Calculated properties

Within DFT-r2SCAN, Hf2RhIr in Cmcm is found to have a calculated energy gap including spin-orbit interaction of 0.00 eV.
Within DFT-r2SCAN, K6LiFe24S26Cl in Pmm2 is found to have a hole mass along the b-axis of 20 mₑ and a hole mass along the a-axis of 31 mₑ.
CsLiInBr3 in P2_1/m was studied in r²SCAN+rVV10, where its formation energy equals -1.5 eV atom⁻¹.
Within DFT-r2SCAN, Nb2RhAu in P4/mmm is found to have a volume per atom of 16 Å³/atom.
Within r²SCAN shifted to the HSE06 gap, PbTi(PO4)2 in C2/c is found to have a RI at 589 nm (along b) of 1.91, a refractive index at 589 nm at 55° to the c axis of 1.92 and a refractive index for 589 nm light polarised at an angle of 29° to the a-axis of 1.99.
Within DFT-r2SCAN, Ca6RuO8 in Fm-3m is found to have a largest spin magnetic moment in an atom-centered sphere of 1.18 μB.
MgCu3 in P6_3/mmc was studied in DFT-r2SCAN, where its average net Bader charge per Mg atom equals 1.59 e and its average net Bader charge per Cu atom equals -0.53 e.
YMgTl in P-62m was studied in DFT-r2SCAN, where its solar absorptance α_s (opaque) equals 42 %, its daylight transmission at 10 nm thickness equals 18 %, its width of the hyperbolic region equals 0.00 eV and its average interband contribution to Im(ε) in the 800–2500 nm range equals 33.
Within r²SCAN+rVV10, Rb2LaScS4 in P2/m is found to have a Sc–S nearest-neighbor distance of 2.63 Å, a La–S nearest-neighbor distance of 2.86 Å and a Rb–S nearest-neighbor distance of 3.24 Å.
Ca2Pd7ZnP3 in I-4m2 was studied in DFT-r2SCAN, where its Re(ε) at 633 nm equals 0.26 and its ε″(633 nm) equals 14.
Sr5Te4S in I4/mmm was studied in r²SCAN+rVV10, where its B/G ratio equals 1.55, its longitudinal speed of sound equals 3.93 km s⁻¹, its transverse wave speed c_T equals 2.32 km s⁻¹, its average sound velocity equals 2.57 km s⁻¹, its T_Debye equals 233 K and its minimum lattice thermal conductivity equals 0.44 W/(m·K).
InAlS3 in P2_1/m was studied in r²SCAN+rVV10, where its average net Bader charge per In atom equals 1.34 e, its average net Bader charge per Al atom equals 2.35 e and its average net Bader charge per S atom equals -1.23 e.